DFT results

DFT-r2SCAN gives NbSiP (space group #139) a mean Nb Bader volume of 14.1 Å^3, a mean Si Bader volume of 14.6 Å^3 and a mean P Bader volume of 18.9 Å^3.
DFT-r2SCAN predicts that Co4CuAl12 (space group C2/m) has a mean Co Bader volume of 29.0 Å^3, a mean Cu Bader volume of 17.0 Å^3 and a mean Al Bader volume of 8.4 Å^3.
r²SCAN+rVV10 gives Cs3AuHF (space group #11) a mean Cs Bader volume of 38.7 Å^3, a mean Au Bader volume of 48.0 Å^3, a mean H Bader volume of 21.9 Å^3 and a mean F Bader volume of 18.8 Å^3.
r²SCAN+U+rVV10 predicts that MnHCO3 (space group #14) has a mean Mn Bader volume of 10.6 Å^3, a mean H Bader volume of 2.0 Å^3, a mean C Bader volume of 4.6 Å^3 and a mean O Bader volume of 14.5 Å^3.
DFT-r2SCAN predicts that Ni3Ga (space group #139) has a mean Ni Bader volume of 11.1 Å^3 and a mean Ga Bader volume of 11.1 Å^3.
DFT-r2SCAN predicts that ZrTi4N6 (space group Cmcm) has a mean Zr Bader volume of 10.4 Å^3, a mean Ti Bader volume of 7.5 Å^3 and a mean N Bader volume of 11.8 Å^3.
DFT-r2SCAN gives CaPtSb (space group #187) a mean Ca Bader volume of 14.0 Å^3, a mean Pt Bader volume of 29.6 Å^3 and a mean Sb Bader volume of 28.7 Å^3.
DFT-r2SCAN predicts that RbAgHfF6 (space group #163) has a mean Rb Bader volume of 28.0 Å^3, a mean Ag Bader volume of 21.7 Å^3, a mean Hf Bader volume of 9.8 Å^3 and a mean F Bader volume of 17.6 Å^3.
DFT-r2SCAN predicts that SrLaNi8B2 (space group P6/mmm) has a mean Sr Bader volume of 14.7 Å^3, a mean La Bader volume of 20.0 Å^3, a mean Ni Bader volume of 12.8 Å^3 and a mean B Bader volume of 8.0 Å^3.
DFT-r2SCAN gives Ca5In2N4 (space group Cmce) a mean Ca Bader volume of 14.8 Å^3, a mean In Bader volume of 25.4 Å^3 and a mean N Bader volume of 19.8 Å^3.
DFT-r2SCAN gives Y2RhSnSi (space group #12) a mean Y Bader volume of 16.5 Å^3, a mean Rh Bader volume of 22.7 Å^3, a mean Sn Bader volume of 34.5 Å^3 and a mean Si Bader volume of 18.7 Å^3.
DFT-r2SCAN gives CsRb3Os2O8 (space group #164) a mean Cs Bader volume of 34.7 Å^3, a mean Rb Bader volume of 28.5 Å^3, a mean Os Bader volume of 14.7 Å^3 and a mean O Bader volume of 19.5 Å^3.
DFT-r2SCAN predicts that Ta5Ge3B (space group #193) has a mean Ta Bader volume of 14.3 Å^3, a mean Ge Bader volume of 17.8 Å^3 and a mean B Bader volume of 11.3 Å^3.
r²SCAN+rVV10 gives CsYHgSe3 (space group #63) a mean Cs Bader volume of 37.4 Å^3, a mean Y Bader volume of 15.3 Å^3, a mean Hg Bader volume of 24.1 Å^3 and a mean Se Bader volume of 36.2 Å^3.
DFT-r2SCAN predicts that Ca3Ni8Pd (space group #166) has a mean Ca Bader volume of 12.5 Å^3, a mean Ni Bader volume of 14.7 Å^3 and a mean Pd Bader volume of 21.3 Å^3.
DFT-r2SCAN gives Mn5B2As (space group I4/mcm) a mean Mn Bader volume of 10.2 Å^3, a mean B Bader volume of 8.8 Å^3 and a mean As Bader volume of 16.7 Å^3.
r²SCAN+rVV10 predicts that Sr2SnSb2 (space group P4/mbm) has a mean Sr Bader volume of 20.9 Å^3, a mean Sn Bader volume of 39.7 Å^3 and a mean Sb Bader volume of 40.0 Å^3.
DFT-r2SCAN gives Mg3Ge2 (space group P43212) a mean Mg Bader volume of 7.3 Å^3 and a mean Ge Bader volume of 38.2 Å^3.
DFT-r2SCAN predicts that Na2Tl7 (space group #162) has a mean Na Bader volume of 11.1 Å^3 and a mean Tl Bader volume of 33.7 Å^3.
r²SCAN+U gives Hg2Ni2SF6 (space group #227) a mean Hg Bader volume of 19.1 Å^3, a mean Ni Bader volume of 9.1 Å^3, a mean S Bader volume of 19.3 Å^3 and a mean F Bader volume of 13.1 Å^3.
DFT-r2SCAN gives Ca3ZnGa (space group #63) a mean Ca Bader volume of 17.9 Å^3, a mean Zn Bader volume of 41.3 Å^3 and a mean Ga Bader volume of 44.0 Å^3.
DFT-r2SCAN gives Fe14IrGa (space group Cmmm) a mean Fe Bader volume of 11.6 Å^3, a mean Ir Bader volume of 18.5 Å^3 and a mean Ga Bader volume of 12.9 Å^3.
DFT-r2SCAN gives MoMnB2 (space group Amm2) a mean Mo Bader volume of 12.6 Å^3, a mean Mn Bader volume of 9.3 Å^3 and a mean B Bader volume of 8.2 Å^3.
DFT-r2SCAN gives LiScSi2O6 (space group #14) a mean Li Bader volume of 3.5 Å^3, a mean Sc Bader volume of 8.3 Å^3, a mean Si Bader volume of 2.7 Å^3 and a mean O Bader volume of 15.5 Å^3.
DFT-r2SCAN gives SrPdGa (space group #14) a mean Sr Bader volume of 20.1 Å^3, a mean Pd Bader volume of 27.7 Å^3 and a mean Ga Bader volume of 23.5 Å^3.
r²SCAN+U gives Cd(VO)2(PO4)2 (space group #14) a mean Cd Bader volume of 15.4 Å^3, a mean V Bader volume of 7.3 Å^3, a mean P Bader volume of 2.7 Å^3 and a mean O Bader volume of 14.1 Å^3.
r²SCAN+rVV10 gives C14H8Se2 (space group P21/c) a mean C Bader volume of 11.4 Å^3, a mean H Bader volume of 7.0 Å^3 and a mean Se Bader volume of 27.7 Å^3.
DFT-r2SCAN gives CaFeIr (space group #74) a mean Ca Bader volume of 12.4 Å^3, a mean Fe Bader volume of 15.0 Å^3 and a mean Ir Bader volume of 24.6 Å^3.
r²SCAN+rVV10 predicts that C8H7N3O3S (space group #2) has a mean C Bader volume of 10.0 Å^3, a mean H Bader volume of 5.8 Å^3, a mean O Bader volume of 18.0 Å^3, a mean N Bader volume of 13.6 Å^3 and a mean S Bader volume of 6.2 Å^3.
DFT-r2SCAN gives Co2Ni5Pd (space group #55) a mean Co Bader volume of 10.5 Å^3, a mean Ni Bader volume of 10.9 Å^3 and a mean Pd Bader volume of 14.8 Å^3.
r²SCAN+rVV10 gives GaUBr6 (space group #12) a mean Ga Bader volume of 21.4 Å^3, a mean U Bader volume of 18.8 Å^3 and a mean Br Bader volume of 38.3 Å^3.
r²SCAN+U gives Ag3CrBr2F6 (space group P-1) a mean Ag Bader volume of 18.2 Å^3, a mean Cr Bader volume of 6.6 Å^3, a mean Br Bader volume of 27.7 Å^3 and a mean F Bader volume of 13.9 Å^3.